First-principles data

- rutile tin dioxide, defect pair of In incorporated on the Sn sublattice and a H interstitial defect, charge 0, C1 symmetry, local vibrational mode: the highest of 3, mainly a stretch of O-H: PBEsol at r2SCAN's lattice mode frequency (harmonic) 3116 cm^-1
- the reaction Al(acac)I2* → Al(acac)I* + I* on Al/Co-terminated CoAl(110), acac: acetylacetonate: harmonic transition-state theory on optB88-vdW//rev-vdW-DF2 (remark: the same calculation in rev-vdW-DF2 missed its lab check on barriers; an adsorbate has partly split; the barrier may be far too high, as the path may not begin at the reactant's lowest pose) log10(k_f/s⁻¹) at 200 °C 0.7, log10(k_f/s⁻¹) at 300 °C 2.4, log10(k_f/s⁻¹) at 400 °C 3.7
- amorphous InGaZnO4 (cooled at 3 K/ps), O atom (bonded to 1 In, 1 Ga and 2 Zn; 3.61 Å from the defect) at an O vacancy holding one H (charge +1; as H on metal; the missing O was bonded to 1 In, 1 Ga and 2 Zn; nearest metals Zn at 1.7 Å, Zn at 1.8 Å, Ga at 2.1 Å, In at 3.0 Å and Zn at 3.2 Å): r2SCAN (remark: such values missed their lab check; a learned potential made the glass; includes a lasting rearrangement of the glass) ¹⁷O NMR quadrupolar coupling parameter C_Q -4.12 MHz, asymmetry parameter η of the electric field gradient tensor 0.49
- reaction NHF(g) → NF(g) + H(g): B2GP-PLYP-D3(BJ)//ωB97X-D3(BJ) (remark: not checked against measurements) BDE(0 K) 3.07 eV